Within HSE06 (relaxed in HSE06), interstitial O in amorphous In-Ga-Zn oxide (In:Ga:Zn = 1:2:1) (at a site where it rests at charge 0 as a peroxide ion, with O bonded to Ga at 1.93 Å, Zn at 1.99 Å, and O bonded to Ga at 1.84 Å) (remark: a learned potential made the glass; not checked against measurements, and a related check on crystals missed; the RPA puts such levels lower in energy; one site in one model) is found to have a (−2/0) defect level below the bottom of the conduction band of 1.19 eV.
Within HSE06 on r2SCAN geometries, a Ga atom (neighbours O at 1.83, 1.83 and 1.85 Å; H at 1.61 Å; nearest metal Zn at 2.89 Å; 1.61 Å from the defect) at an O vacancy holding two H (charge +2; as one H on metal and a hydroxyl; the missing O was bonded to 1 Ga and 3 Zn; nearest metals Ga at 1.8 Å, Zn at 1.9 Å, Zn at 2.5 Å, Ga at 3.2 Å and Zn at 3.2 Å) in amorphous Ga-Zn mixed oxide with a molar Ga-to-Zn ratio of 1:5 (remark: such values missed their lab check; a learned potential made the glass; the sign means little, as η is near 1) is found to have a NQCC C_Q for Ga-71 of 13.9 MHz and a quadrupole asymmetry parameter η of 0.90.
Zn_n (n = 6) on bare rutile-phase TiO₂(110) (unreacted on the surface) was studied in GGA-PBEsol (remark: the same calculation in r2SCAN+rVV10 missed its lab check; depends on the slab's thickness; the flat form isn't level), where its energy of the heaped or upright form relative to the flat-lying form equals -0.01 eV.
Within optB88-vdW on rev-vdW-DF2 geometries, an ordered monolayer of the alcohol C8H18O (R-OH → RO* + H*, R = octyl, H* on a surface anion) on clean AlN(101̄0) surface (remark: this kind of calculation missed its lab check) is found to have a most stable coverage by energy per molecule (among 2.59, 3.24 and 4.32) of 3.24 molecules/nm².
gaseous PMe2(SiMe3) (name: dimethyl(trimethylsilyl)phosphine) was studied in ωB97M-V//ωB97X-D3(BJ), where its energy change on structural relaxation of the cation after vertical ionization equals -0.72 eV.
The reaction Si-O + NH3 → Si-NH2 + H-O of one molecule with one Si-O bond in amorphous phase of HfSiO₄ (mean of representative bonds, n = 3) was studied in r2SCAN on r2SCAN+rVV10 geometries (remark: the same calculation in r2SCAN+rVV10 missed its lab check on reaction energies; a learned potential made the glass; the search is unsure in glasses with a metal; at some sites the attacked bond doesn't fully break; at some sites the search may have missed a lower form), where its energy change on reaction, starting from the free gas and the gas-free glass (negative when favoured) equals 0.46 eV.
A Ti–S defect pair (Ti_Si–S_C) in 4H-silicon carbide (4H polytype, charge +2, C3v symmetry, atom: the defect's S, with 3 Si and 1 Ti as neighbours) was studied in HSE06 at r2SCAN's lattice, where its highest local vibrational mode (LVM) frequency with only this atom allowed to move equals 404 cm⁻¹.
Within harmonic transition-state theory on rev-vdW-DF2, the surface reaction HCl* + O* → OH* + Cl* on the Al/Ru-terminated RuAl(110) surface (remark: this method missed its lab check on barriers) is found to have a base-10 logarithm of the per-site forward rate constant in s⁻¹ at 200 °C and unit coverages of 12.7, a base-10 logarithm of the per-site forward rate constant in s⁻¹ at 300 °C and unit coverages of 12.7, a base-10 logarithm of the per-site forward rate constant in s⁻¹ at 400 °C and unit coverages of 12.6 and a log10(k_rev/s⁻¹) at 300 °C, per site at unit coverages of 4.8.
The band of the O-H stretch of OH bonded to Si (the lower in wavenumber of 2 such; one mode per cell) at the reacting site after the step O-SiMe3* + Si2Cl6 → O-Si(SiCl3)Cl2* + SiMe3Cl (earlier: SiMe3(NMe2) binds at O-H and loses NMe2 as HNMe2; SiCl3 = trichlorosilyl) on SiO₂(101) (α-cristobalite, 4.9 single silanols/nm²) (cell area 1.6 nm²) was studied in GGA-PBEsol (remark: not checked against measurements; the product may have lower forms), where its IR intensity per cell from the dynamic dipole normal to the surface equals 6.7 km/mol.
Pca2₁ HfO₂ with 12.5% La on cation sites, compensated by vacancies on 3.12% of O sites (Hf₂₈La₄O₆₂ SQS (one configuration), (001) film, in-plane strain +2% biaxial, single domain, long axis labelled 1, polarization axis labelled 3 with its sense taken from the fluorite parent) was studied in DFT-LDA (remark: not checked against measurements; the polar phase is strongly distorted), where its C11 equals 265 GPa, its C22 equals 344 GPa, its C33 equals 349 GPa, its C23 equals 122 GPa, its C13 equals 101 GPa and its C12 equals 95 GPa.
Ga on In's site in bixbyite In2O3 [Ia-3] (in its lowest form at each charge) was studied in HSE (remark: the supercell may bias an open shell's anisotropy; not checked against measurements), where its lowest eigenvalue of the elastic dipole tensor in charge state +1, with the Fermi level at the VBM (positive for lattice expansion) equals -8.7 eV, its second-largest principal value of the elastic dipole tensor P_ij at q = +1 with the Fermi level at the valence band edge (positive sign for expansion) equals -6.9 eV and its highest elastic dipole principal value for the defect with charge +1, Fermi level at the top of the valence band (expansion positive) equals -4.2 eV.
Within PBEsol on rescaled r2SCAN geometries, a free-standing 0.48 nm diameter [0001] nanowire of NbSi2 [P6222] (8 atoms per repeat, as Nb3Si5) (remark: this method missed its lab check on elements' work functions; partly reconstructed from the ideal cut) is found to have a work function of 4.31 eV.
Within HSE, interstitial O in Al4Sb3As [P-43m] (an ordered alloy, with the pure elements as reservoirs) (remark: a lower state may be missing; not checked against measurements) is found to have a defect formation enthalpy with the Fermi energy at midgap of -1.96 eV, a favoured charge state with the Fermi energy at the middle of the band gap of -2 e, an E_f(q = +1, E_F = E_VBM) of -1.72 eV, an E_f(q = 0, E_F = E_VBM) of -1.65 eV and an E_f(q = -2, E_F = E_VBM) of -0.54 eV.
Within r2SCAN ΔSCF on r2SCAN+rVV10 geometries, a C atom (bonded to 3 H and S) of intact adsorbed MeSH on clean m-HfO₂(1̄11) (coverage 0.76 × 10¹⁴ cm⁻²) (remark: its lab check passed, but had no case like this; at best metastable, as a reacted form is lower) is found to have a BE(C 1s) relative to E_vac of the surface prior to adsorption (single-line experimental calibration) of 290.96 eV.
The etch step *Ni + *Br → NiBr(g) (the Ni is an adatom, and takes Br from the terrace) on NiAl(110) with 1.1 Br per nm² on the terrace (0.92 nm² surface cell) was studied in r2SCAN+rVV10 (remark: another form of the site takes a further ligand with no barrier), where its change in zero-point energy from initial state to transition state equals -0.01 eV.
Within RPBE//r2SCAN+rVV10, the reaction S(g) → S(surface) on S/TiN(100) with 8.4 S atoms nm⁻² adsorbed on the originally clean surface (0.71 nm² surface cell) (remark: not checked against measurements; a rebuilt layer, which a real surface needn't reach; the slab may be too thin) is found to have a mean reaction energy between zero coverage and this coverage of -3.15 eV.
interstitial O in amorphous In-Ga-O with an In/Ga atomic ratio of 1/5 (charge 0, as a peroxide ion, with O bonded to Ga at 2.00 Å, Ga at 2.09 Å, and O bonded to Ga at 1.87 Å, Ga at 1.99 Å) was studied in r²SCAN (remark: a learned potential made the glass), where its internuclear separation of the bonded O–O pair equals 1.466 Å, its highest harmonic LVM wavenumber of the defect in a rigid host equals 900 cm⁻¹ and its ⟨q_Bader⟩ of those O atoms equals -0.71 e.
Within PBEsol (partly with r2SCAN force constants) + T-matrix and Boltzmann transport, a substitutional C impurity at the Zn site (C_Zn) in sphalerite zinc selenide (uncharged defects, concentration 1×10^20 cm^-3) (remark: the same calculation in r2SCAN missed its lab check; from a small supercell, whose images affect the defect strongly) is found to have a mean phonon-defect scattering rate at 0.5 THz (mass perturbation only) of 0.013 ns⁻¹, a mean phonon-defect scattering rate at 1 THz (mass perturbation only) of 0.25 ns⁻¹, a mean phonon-defect scattering rate at 1.5 THz (mass perturbation only) of 2.0 ns⁻¹, a mean phonon-defect scattering rate at 2 THz (mass perturbation only) of 13 ns⁻¹ and a mean phonon-defect scattering rate at 3 THz (mass perturbation only) of 41 ns⁻¹.
Within HSE, Si_Ge in free-standing puckered monolayer GeS (remark: not checked against measurements) is found to have a formation energy when neutral (from diamond-structure Si and diamond-structure Ge) of 0.25 eV.
Ir(C2H4)2Cp adsorbed on Ir(111) precovered with 3.7 NH per nm² (1.61 nm² cell) was studied in RPBE//rev-vdW-DF2 (remark: the same calculation in rev-vdW-DF2 missed its lab check on clean surfaces; the layer has a lower arrangement that the search missed; the search may have missed a lower arrangement of the layer; it binds differently on the clean surface), where its weakening of adsorption relative to the clean surface (positive if weaker) equals -0.24 eV.
Within r²SCAN, a Ga atom (bonded to 5 O; 3.66 Å from the defect) at an O vacancy holding one H (charge -1; as H on metal; the missing O was bonded to 3 Ga; nearest metals Ga at 1.5 Å, Ga at 1.5 Å, Ga at 1.8 Å, Ga at 3.3 Å and Ga at 3.5 Å) in amorphous Ga-Zn mixed oxide with a molar Ga-to-Zn ratio of 5:1 (remark: not checked against measurements; a learned potential made the glass; metals trap two of the electrons; without the cell's charged background, about 0.2 eV higher per unit of positive charge; with the core hole its sign may differ) is found to have a ΔE_B(Ga 1s, initial state) with respect to the pristine-film Ga average of 0.08 eV and a change in the atom's initial-state Ga 1s binding energy on introducing the defect of -0.03 eV.
Within r²SCAN, a vacancy–Hf defect pair (Vac_N–Hf_Si) in beta-silicon nitride [#176] (3-coordinate N site, mean N–Si bond length 1.73 Å, spin-only moments 1 μB (charge +2) and 0 μB (charge +1)) (remark: one charge is never the lowest (negative U); one charge would lose its carrier to a band; such values missed their lab check) is found to have a lattice relaxation energy in charge state +1, starting from the relaxed structure of charge state +2 of 1.69 eV.
An O atom (bonded to 3 In and 1 Ga; 2.85 Å from the defect) at interstitial H (charge +1; as a hydroxyl; nearest metals Ga at 2.4 Å, In at 2.6 Å, In at 2.6 Å, In at 2.7 Å and In at 2.9 Å) in amorphous In-Ga mixed oxide with a molar In-to-Ga ratio of 1:1 was studied in LAK on r2SCAN geometries (remark: such values missed their lab check; a learned potential made the glass), where its ¹⁷O quadrupole coupling C_Q (eQV_zz/h) equals 2.65 MHz.
The reaction O-AlMe(OiPr)* + H2O → O-Al(OH)(OiPr)* + CH4 (co-reactant's ligand exchange; following O-H* + AlMe2(OiPr) → O-AlMe(OiPr)* + CH4; the grafted Al is bonded to one O and one OH of the surface) on hydroxylated hexagonal La2O3(0001), with 10.0 OH per nm² (1.20 nm² cell) was studied in rev-vdW-DF2//r2SCAN+rVV10 (remark: not checked against measurements), where its adsorption energy prior to reaction, negative for binding equals -0.69 eV, its energy of the separated products relative to the separated reactants equals -1.56 eV, its product-complex energy relative to the separated reactants (products adsorbed, not yet desorbed) equals -1.73 eV and its energy of desorption of the gaseous product equals 0.17 eV.
The reaction Sn(dmae)3* + F* → Sn vacancy + SnF(dmae)3(g) (dmae = 2-dimethylaminoethoxide) at a top Sn atom (originally bonded to 5 O and 1 F) on SnO₂(110) (rutile, fluorinated, F coverage 9.3 nm⁻²) (1.29 nm² surface cell) was studied in r2SCAN+rVV10 (remark: not checked against measurements; a state may be metastable; crowded by its periodic images; sensitive to the slab's thickness), where its desorption energy of the volatile etch product equals 4.19 eV.
the reaction Hf(CH3)(NH2)Cp2* → Hf(CH3)Cp2* + NH2* on Hf/N-terminated HfN(100) was studied in RPBE//rev-vdW-DF2, where its intrinsic activation energy of the surface step, from the adsorbed reactant equals 0.84 eV.
the fragmentation SiBr₂CH₃(a) → CH₃(a) + SiBr₂(a) on (210)-oriented HfSi with silicon termination (axis convention b < c < a) was studied in harmonic transition-state theory on r2SCAN+rVV10//rev-vdW-DF2 (remark: the same calculation in rev-vdW-DF2 missed its lab check on barriers), where its log10 of the forward rate constant in s⁻¹ at 200 °C equals -2.8, its log10 of the forward rate constant in s⁻¹ at 300 °C equals -0.1, its log10 of the forward rate constant in s⁻¹ at 400 °C equals 1.9 and its log10(k_rev/s⁻¹) at 300 °C, per site at unit coverages equals 7.7.
the reaction Ru(dmpd)2* → Ru(dmpd)* + dmpd* on Ru(10-15) precovered with 5.9 CO per nm² (1.69 nm² cell, dmpd: 2,4-dimethylpentadienyl) was studied in harmonic transition-state theory on r2SCAN+rVV10//rev-vdW-DF2 (remark: the same calculation in rev-vdW-DF2 missed its lab check on clean surfaces' barriers; a lower path may have been missed; any barrier to entering the layer is left out; DFT didn't follow the whole path; may be too fast, as any rise to the separated fragments isn't counted), where its log₁₀ of the reaction probability per gas-surface collision at 300 °C, without blocking by the layer equals 0.0.
Within r2SCAN+rVV10 + harmonic transition-state theory on rescaled rev-vdW-DF2 geometries and vibrations, oxygen diffusion from below toward the Pt(111) surface (least strongly bound atom of the O adlayer (10.6 nm⁻², 5 per cell), from its lowest-energy site within 2.15 Å below the surface to its lowest-energy adsorption site, other adatoms remaining on the surface) (remark: not checked against measurements; the layer reconstructs the surface, and other reconstructions may be lower) is found to have a log10 of the rate coefficient in 1/s at 200 °C of 2.0, a log10 of the rate coefficient in 1/s at 300 °C of 4.0 and a log10 of the rate coefficient in 1/s at 400 °C of 5.4.
Within RPBE//rev-vdW-DF2, N₂O* dissociating to NO* + N* on Rh(111) at 2.5 Me-amd/nm² (1.57 nm² cell, Me-amd: N,N'-dimethylacetamidinate) is found to have a reverse barrier referenced to the products adsorbed separately of 2.06 eV and a TS energy vs. gas-phase reactant of 0.56 eV.
A Mg–Be defect pair (Mg_B–Be_B) in c-boron nitride (most stable configuration of each charge state) was studied in HSE (remark: the pair may not be bound; not checked against measurements), where its change in defect formation energy at -1.5% volumetric strain under hydrostatic deformation, charge state -2, Fermi level at the VBM equals 507 meV, its change in defect formation energy at +1.5% volumetric strain under hydrostatic deformation, charge state -2, Fermi level at the VBM equals -501 meV, its formation energy relative to the unstrained crystal at -2% biaxial strain in the (001) plane, most stable orientation, defect charge -2, Fermi energy at the valence band edge equals 743 meV, its formation energy relative to the unstrained crystal at +2% biaxial strain in the (001) plane, most stable orientation, defect charge -2, Fermi energy at the valence band edge equals -1468 meV, its ΔE_form (-1% strain, uniaxial stress ∥ [110], q = -2, E_F at VBM, most stable orientation) equals 114 meV and its ΔE_form (+1% strain, uniaxial stress ∥ [110], q = -2, E_F at VBM, most stable orientation) equals -381 meV.
Within ωB97M-V/C-PCM//B3LYP-D4, the H₃PO₄-aided breaking of the Si-Si bond by H2O under aqueous conditions in silicon modeled as the cluster SiH₂(OH)-SiH₃ (explicit solvation by 3 extra waters, 1 molar etchant, direct channel, not via an adduct) (remark: this method missed its lab check) is found to have a Gibbs energy change ΔG for forming the prereaction complex from the separated reactants at 25 °C of 17.9 kJ/mol, a Gibbs free energy of the transition state (Si–O formation, Si–Si cleavage and 3 H transfers) relative to the separated reactants at 25 °C of 118.5 kJ/mol and a Gibbs energy ΔG of the post-reactive complex relative to the reactants at infinite separation (25 °C) of -83.7 kJ/mol.